First-principles data

## Os on Ru(0001) in pseudomorphic registry
PBEsol results
remark: the same calculation in r2SCAN+rVV10 missed its lab check on wetting
formation energy per atom of monolayer 1 relative to the unstrained bulk metal (negative = wetting): 0.11 eV
per-atom energy of added monolayer 2 with the unstrained bulk metal as zero: 0.00 eV
per-atom energy of added monolayer 3 with the unstrained bulk metal as zero: 0.02 eV
Δγ = (EML/sub − E_sub − N E_bulk)/A: 0.29 J/m^2
per-atom atomization energy of the first adsorbed monolayer, to free atoms and the bare substrate: 9.35 eV
energy change per atom on swapping the first monolayer with the substrate's outermost layer: -0.14 eV

## Nb on Ir(100) in pseudomorphic registry
r2SCAN+rVV10 results
remark: this method missed its lab check on wetting
formation energy per atom of monolayer 1 relative to the unstrained bulk metal (negative = wetting): -0.64 eV
per-atom energy of added monolayer 2 with the unstrained bulk metal as zero: -0.14 eV
per-atom energy of added monolayer 3 with the unstrained bulk metal as zero: 0.19 eV
Δγ = (EML/sub − E_sub − N E_bulk)/A: -1.40 J/m^2
per-atom atomization energy of the first adsorbed monolayer, to free atoms and the bare substrate: 7.40 eV
energy change per atom on swapping the first monolayer with the substrate's outermost layer: -0.73 eV

## Os on Ni(110) in pseudomorphic registry
RPBE results
remark: the same calculation in r2SCAN+rVV10 missed its lab check on wetting
formation energy per atom of monolayer 1 relative to the unstrained bulk metal (negative = wetting): 1.11 eV
per-atom energy of added monolayer 2 with the unstrained bulk metal as zero: 0.44 eV
Δγ = (EML/sub − E_sub − N E_bulk)/A: 1.99 J/m^2
per-atom atomization energy of the first adsorbed monolayer, to free atoms and the bare substrate: 6.48 eV

## Al on Fe(100) in pseudomorphic registry
rev-vdW-DF2 results
remark: the same calculation in r2SCAN+rVV10 missed its lab check on wetting
formation energy per atom of monolayer 1 relative to the unstrained bulk metal (negative = wetting): -1.18 eV
per-atom energy of added monolayer 2 with the unstrained bulk metal as zero: -0.01 eV
per-atom energy of added monolayer 3 with the unstrained bulk metal as zero: 0.01 eV
Δγ = (EML/sub − E_sub − N E_bulk)/A: -2.39 J/m^2
per-atom atomization energy of the first adsorbed monolayer, to free atoms and the bare substrate: 4.53 eV
energy change per atom on swapping the first monolayer with the substrate's outermost layer: 0.63 eV

## W on Pd(110) in pseudomorphic registry
PBEsol results
remark: the same calculation in r2SCAN+rVV10 missed its lab check on wetting
formation energy per atom of monolayer 1 relative to the unstrained bulk metal (negative = wetting): 1.08 eV
per-atom energy of added monolayer 2 with the unstrained bulk metal as zero: 0.18 eV
per-atom energy of added monolayer 3 with the unstrained bulk metal as zero: 0.48 eV
Δγ = (EML/sub − E_sub − N E_bulk)/A: 1.62 J/m^2
per-atom atomization energy of the first adsorbed monolayer, to free atoms and the bare substrate: 8.07 eV
energy change per atom on swapping the first monolayer with the substrate's outermost layer: -1.25 eV

## Au on Mg(0001) in pseudomorphic registry
PBEsol results
remark: the same calculation in r2SCAN+rVV10 missed its lab check on wetting
formation energy per atom of monolayer 1 relative to the unstrained bulk metal (negative = wetting): -0.18 eV
per-atom energy of added monolayer 2 with the unstrained bulk metal as zero: 0.26 eV
per-atom energy of added monolayer 3 with the unstrained bulk metal as zero: 0.14 eV
Δγ = (EML/sub − E_sub − N E_bulk)/A: -0.32 J/m^2
per-atom atomization energy of the first adsorbed monolayer, to free atoms and the bare substrate: 3.91 eV
energy change per atom on swapping the first monolayer with the substrate's outermost layer: -0.55 eV

## pseudomorphic Co on Rh(111)
r2SCAN+rVV10 results
remark: this method missed its lab check on wetting; the slab's magnetism may be an artefact; the reference is hcp Co, though this method puts fcc lower
formation energy per atom of monolayer 1 relative to the unstrained bulk metal (negative = wetting): 0.12 eV
per-atom energy of added monolayer 2 with the unstrained bulk metal as zero: 0.02 eV
per-atom energy of added monolayer 3 with the unstrained bulk metal as zero: 0.17 eV
Δγ = (EML/sub − E_sub − N E_bulk)/A: 0.30 J/m^2

## Hf on W(100) in pseudomorphic registry
rev-vdW-DF2 results
remark: the same calculation in r2SCAN+rVV10 missed its lab check on wetting
formation energy per atom of monolayer 1 relative to the unstrained bulk metal (negative = wetting): -1.52 eV
per-atom energy of added monolayer 2 with the unstrained bulk metal as zero: 0.12 eV
per-atom energy of added monolayer 3 with the unstrained bulk metal as zero: 0.10 eV
Δγ = (EML/sub − E_sub − N E_bulk)/A: -2.42 J/m^2
per-atom atomization energy of the first adsorbed monolayer, to free atoms and the bare substrate: 8.00 eV
energy change per atom on swapping the first monolayer with the substrate's outermost layer: 1.87 eV

## pseudomorphic Pt on bare ZrN(100)
RPBE results
remark: the same calculation in r2SCAN+rVV10 missed its lab check on wetting; includes a change of the substrate itself
formation energy per atom of monolayer 1 relative to the unstrained bulk metal (negative = wetting): 0.53 eV
per-atom energy of added monolayer 2 with the unstrained bulk metal as zero: 0.25 eV
Δγ = (EML/sub − E_sub − N E_bulk)/A: 0.81 J/m^2
per-atom atomization energy of the first adsorbed monolayer, to free atoms and the bare substrate: 4.30 eV

## Os on Ir(100) in pseudomorphic registry
PBEsol results
remark: the same calculation in r2SCAN+rVV10 missed its lab check on wetting
formation energy per atom of monolayer 1 relative to the unstrained bulk metal (negative = wetting): 0.56 eV
per-atom energy of added monolayer 2 with the unstrained bulk metal as zero: 0.01 eV
per-atom energy of added monolayer 3 with the unstrained bulk metal as zero: 0.17 eV
Δγ = (EML/sub − E_sub − N E_bulk)/A: 1.22 J/m^2
per-atom atomization energy of the first adsorbed monolayer, to free atoms and the bare substrate: 8.90 eV
energy change per atom on swapping the first monolayer with the substrate's outermost layer: -0.64 eV

## pseudomorphically strained Os thin film on an adsorbate-free cubic TaN(100) substrate
RPBE results
remark: the same calculation in r2SCAN+rVV10 missed its lab check on wetting; depends on the slab's thickness, as the crystal is unstable; includes a change of the substrate itself; a soft, vacancy-free slab, unlike the real crystal; the slab's layers can slide, which moves energies by 0.2 eV
formation energy per atom of monolayer 1 relative to the unstrained bulk metal (negative = wetting): 1.64 eV
Δγ = (EML/sub − E_sub − N E_bulk)/A: 2.73 J/m^2
per-atom atomization energy of the first adsorbed monolayer, to free atoms and the bare substrate: 5.96 eV

## Fe on V(110) in pseudomorphic registry
PBEsol results
remark: the same calculation in r2SCAN+rVV10 missed its lab check on wetting
formation energy per atom of monolayer 1 relative to the unstrained bulk metal (negative = wetting): -0.11 eV
per-atom energy of added monolayer 2 with the unstrained bulk metal as zero: 0.07 eV
per-atom energy of added monolayer 3 with the unstrained bulk metal as zero: 0.11 eV
Δγ = (EML/sub − E_sub − N E_bulk)/A: -0.27 J/m^2
per-atom atomization energy of the first adsorbed monolayer, to free atoms and the bare substrate: 5.76 eV
energy change per atom on swapping the first monolayer with the substrate's outermost layer: 0.00 eV

## Cu on Pd(100) in pseudomorphic registry
r2SCAN+rVV10 results
remark: this method missed its lab check on wetting; the slab's magnetism may be an artefact
formation energy per atom of monolayer 1 relative to the unstrained bulk metal (negative = wetting): -0.12 eV
per-atom energy of added monolayer 2 with the unstrained bulk metal as zero: 0.00 eV
per-atom energy of added monolayer 3 with the unstrained bulk metal as zero: 0.02 eV
Δγ = (EML/sub − E_sub − N E_bulk)/A: -0.26 J/m^2
per-atom atomization energy of the first adsorbed monolayer, to free atoms and the bare substrate: 4.26 eV
energy change per atom on swapping the first monolayer with the substrate's outermost layer: -0.12 eV

## ruthenium film strained to the in-plane lattice constant of monolayer WS₂
PBEsol results
remark: the same calculation in r2SCAN+rVV10 missed its lab check on wetting
formation energy per atom of monolayer 1 relative to the unstrained bulk metal (negative = wetting): 2.71 eV
per-atom energy of added monolayer 2 with the unstrained bulk metal as zero: 1.06 eV
per-atom energy of added monolayer 3 with the unstrained bulk metal as zero: 0.71 eV
Δγ = (EML/sub − E_sub − N E_bulk)/A: 5.06 J/m^2
per-atom atomization energy of the first adsorbed monolayer, to free atoms and the bare substrate: 5.06 eV

## Co on Cu(100) in pseudomorphic registry
rev-vdW-DF2 results
remark: the same calculation in r2SCAN+rVV10 missed its lab check on wetting
formation energy per atom of monolayer 1 relative to the unstrained bulk metal (negative = wetting): 0.73 eV
per-atom energy of added monolayer 2 with the unstrained bulk metal as zero: -0.09 eV
per-atom energy of added monolayer 3 with the unstrained bulk metal as zero: 0.10 eV
Δγ = (EML/sub − E_sub − N E_bulk)/A: 1.79 J/m^2
per-atom atomization energy of the first adsorbed monolayer, to free atoms and the bare substrate: 4.44 eV
energy change per atom on swapping the first monolayer with the substrate's outermost layer: -0.31 eV

## Ir on Ag(111) in pseudomorphic registry
rev-vdW-DF2 results
remark: the same calculation in r2SCAN+rVV10 missed its lab check on wetting
formation energy per atom of monolayer 1 relative to the unstrained bulk metal (negative = wetting): 1.43 eV
per-atom energy of added monolayer 2 with the unstrained bulk metal as zero: 0.16 eV
per-atom energy of added monolayer 3 with the unstrained bulk metal as zero: 0.15 eV
Δγ = (EML/sub − E_sub − N E_bulk)/A: 3.14 J/m^2
per-atom atomization energy of the first adsorbed monolayer, to free atoms and the bare substrate: 6.28 eV
energy change per atom on swapping the first monolayer with the substrate's outermost layer: -0.43 eV

## Au on Ir(110) in pseudomorphic registry
PBEsol results
remark: the same calculation in r2SCAN+rVV10 missed its lab check on wetting
formation energy per atom of monolayer 1 relative to the unstrained bulk metal (negative = wetting): -0.66 eV
per-atom energy of added monolayer 2 with the unstrained bulk metal as zero: -0.02 eV
per-atom energy of added monolayer 3 with the unstrained bulk metal as zero: 0.00 eV
Δγ = (EML/sub − E_sub − N E_bulk)/A: -1.02 J/m^2
per-atom atomization energy of the first adsorbed monolayer, to free atoms and the bare substrate: 4.40 eV
energy change per atom on swapping the first monolayer with the substrate's outermost layer: 1.79 eV

## pseudomorphic Zr/TiC(100) with a clean substrate surface
RPBE results
remark: the same calculation in r2SCAN+rVV10 missed its lab check on wetting
formation energy per atom of monolayer 1 relative to the unstrained bulk metal (negative = wetting): 0.00 eV
per-atom energy of added monolayer 2 with the unstrained bulk metal as zero: -0.04 eV
per-atom energy of added monolayer 3 with the unstrained bulk metal as zero: 0.09 eV
Δγ = (EML/sub − E_sub − N E_bulk)/A: -0.01 J/m^2
per-atom atomization energy of the first adsorbed monolayer, to free atoms and the bare substrate: 5.66 eV

## zinc film strained to the in-plane lattice constant of monolayer WS₂
PBEsol results
remark: the same calculation in r2SCAN+rVV10 missed its lab check on wetting
formation energy per atom of monolayer 1 relative to the unstrained bulk metal (negative = wetting): 0.94 eV
per-atom energy of added monolayer 2 with the unstrained bulk metal as zero: 0.23 eV
per-atom energy of added monolayer 3 with the unstrained bulk metal as zero: 0.18 eV
Δγ = (EML/sub − E_sub − N E_bulk)/A: 1.75 J/m^2
per-atom atomization energy of the first adsorbed monolayer, to free atoms and the bare substrate: 0.65 eV

## V on Mg(0001) in pseudomorphic registry
RPBE results
remark: the same calculation in r2SCAN+rVV10 missed its lab check on wetting
formation energy per atom of monolayer 1 relative to the unstrained bulk metal (negative = wetting): 1.69 eV
per-atom energy of added monolayer 2 with the unstrained bulk metal as zero: 0.02 eV
per-atom energy of added monolayer 3 with the unstrained bulk metal as zero: 0.66 eV
Δγ = (EML/sub − E_sub − N E_bulk)/A: 3.00 J/m^2
per-atom atomization energy of the first adsorbed monolayer, to free atoms and the bare substrate: 3.14 eV
energy change per atom on swapping the first monolayer with the substrate's outermost layer: -0.41 eV

## Ta on Mo(110) in pseudomorphic registry
PBEsol results
remark: the same calculation in r2SCAN+rVV10 missed its lab check on wetting
formation energy per atom of monolayer 1 relative to the unstrained bulk metal (negative = wetting): -0.26 eV
per-atom energy of added monolayer 2 with the unstrained bulk metal as zero: -0.04 eV
per-atom energy of added monolayer 3 with the unstrained bulk metal as zero: 0.07 eV
Δγ = (EML/sub − E_sub − N E_bulk)/A: -0.61 J/m^2
per-atom atomization energy of the first adsorbed monolayer, to free atoms and the bare substrate: 9.20 eV
energy change per atom on swapping the first monolayer with the substrate's outermost layer: 0.00 eV

## Ru on Ni(111) in pseudomorphic registry
RPBE results
remark: the same calculation in r2SCAN+rVV10 missed its lab check on wetting; the program warned about an electronic state
formation energy per atom of monolayer 1 relative to the unstrained bulk metal (negative = wetting): 0.65 eV
per-atom energy of added monolayer 2 with the unstrained bulk metal as zero: 0.47 eV
Δγ = (EML/sub − E_sub − N E_bulk)/A: 1.90 J/m^2
per-atom atomization energy of the first adsorbed monolayer, to free atoms and the bare substrate: 5.33 eV
energy change per atom on swapping the first monolayer with the substrate's outermost layer: -0.03 eV

## Re on Ag(111) in pseudomorphic registry
rev-vdW-DF2 results
remark: the same calculation in r2SCAN+rVV10 missed its lab check on wetting
formation energy per atom of monolayer 1 relative to the unstrained bulk metal (negative = wetting): 2.23 eV
per-atom energy of added monolayer 2 with the unstrained bulk metal as zero: -0.72 eV
per-atom energy of added monolayer 3 with the unstrained bulk metal as zero: 0.48 eV
Δγ = (EML/sub − E_sub − N E_bulk)/A: 4.88 J/m^2
per-atom atomization energy of the first adsorbed monolayer, to free atoms and the bare substrate: 5.86 eV
energy change per atom on swapping the first monolayer with the substrate's outermost layer: -0.46 eV

## Zr on Nb(100) in pseudomorphic registry
r2SCAN+rVV10 results
remark: this method missed its lab check on wetting
formation energy per atom of monolayer 1 relative to the unstrained bulk metal (negative = wetting): -0.69 eV
per-atom energy of added monolayer 2 with the unstrained bulk metal as zero: 0.22 eV
per-atom energy of added monolayer 3 with the unstrained bulk metal as zero: 0.03 eV
Δγ = (EML/sub − E_sub − N E_bulk)/A: -1.01 J/m^2
per-atom atomization energy of the first adsorbed monolayer, to free atoms and the bare substrate: 6.64 eV
energy change per atom on swapping the first monolayer with the substrate's outermost layer: 1.19 eV